Within r2SCAN, NbAgIn2 [P4/mmm] is found to have a volume of 19 Å³ per atom.